| Formula | Space group | Method | r2SCAN+U frequency of the lowest zone-center optical mode (imaginary reported as negative) [cm-1] | ω_max(Γ) (r2SCAN+U, no LO-TO splitting) [cm-1] | Minimum phonon frequency over cell-doubling q-points calculated with r2SCAN+U (negative values indicate imaginary modes) [cm-1] | Largest imaginary phonon frequency (r2SCAN+U, reported as negative, 0 if none) [cm-1] | Upper limit of the r²SCAN+U phonon spectrum [cm-1] | r²SCAN+U mean phonon frequency ⟨ω⟩ [cm-1] | observed |
|---|---|---|---|---|---|---|---|---|---|
| F2 Na1 O4 S1 V1 | P2₁/c | harmonic phonons (r2SCAN+U, with PBEsol+U's Born charges) | 34 | 1253 | 17 | 0 | 1276 | 421 | - |
| O2 V1 | Pmn2₁ | harmonic phonons (r2SCAN+U, with PBEsol+U's Born charges) | 155 | 814 | 81 | 0 | 838 | 385 | O2 V1 (low-temperature phase, P21/c): highest zone-centre phonon 710 cm⁻¹ (infrared-active, E perpendicular to a_m, infrared spectroscopy) |